Formula & System & Functional & Remark & 0 K thermochemical threshold energy [eV] \\
\hline
gas-phase dissociative ionization e⁻ + HfCl4(NCMe) → HfCl4⁺ + MeCN + 2 e⁻ & NCMe: acetonitrile & ωB97M-V//ωB97X-D3(BJ) & not checked against measurements & 12.16 \\
gas-phase dissociative electron attachment e⁻ + Al(SiMe3)Cl → Al(SiMe3)⁻ + Cl & - & ωB97M-V//ωB97X-D3(BJ) & not checked against measurements & 3.51 \\
gas-phase electron-impact dissociative ionization e + BaH$_2$ → BaH⁺ + H + 2e & - & B2GP-PLYP-D3(BJ)//ωB97X-D3(BJ) & not checked against measurements & 7.03 \\
dissociative (e,2e) ionization of gas-phase RuH(CO)$_3$ to CO⁺ and neutral RuH(CO)$_2$ & - & PBE0-D3(BJ)//ωB97X-D3(BJ) & not checked against measurements & 15.70 \\
gas-phase dissociative ionization e⁻ + MoO2Cl(NEtMe) → MoO2(NEtMe)⁺ + Cl + 2 e⁻ & - & r2SCAN-D4//ωB97X-D3(BJ) & not checked against measurements & 12.24 \\
gas-phase electron–IrFCl2 collision process yielding the IrCl2⁺ fragment ion, a neutral F atom and 2 free electrons & - & CCSD(T)//ωB97X-D3(BJ) & not checked against measurements & 13.13 \\
gas-phase dissociative ionization e⁻ + YCl3(NCMe) → YCl2(NCMe)⁺ + Cl + 2 e⁻ & NCMe: acetonitrile & ωB97M-V//ωB97X-D3(BJ) & not checked against measurements & 10.87 \\
the gas-phase dissociative ionization e⁻ + ZnMe2(PH3) → ZnMe(PH3) + CH3⁺ + 2 e⁻ & - & ωB97M-V//ωB97X-D3(BJ) & not checked against measurements & 12.93 \\
gas-phase Sn(NH$_2$)$_2$⁺ production via e⁻ + Sn(NH$_2$)$_3$ → Sn(NH$_2$)$_2$⁺ + NH$_2$ + 2e⁻ & - & CCSD(T)//ωB97X-D3(BJ) & not checked against measurements & 9.74 \\
the gas-phase dissociative ionization e⁻ + SiCl(NH2)2 → Si(NH2)2⁺ + Cl + 2 e⁻ & - & PBE0-D3(BJ)//ωB97X-D3(BJ) & not checked against measurements & 11.00 \\
gas-phase ion-pair formation e⁻ + SiEtF2 → SiEtF⁺ + F⁻ + e⁻ & - & ωB97M-V//ωB97X-D3(BJ) & not checked against measurements & 10.23 \\
reaction MoH$_2$F$_3$(g) + e⁻ → MoHF$_3$⁻(g) + H(g) & - & ωB97M-V//ωB97X-D3(BJ) & not checked against measurements & 0.23 \\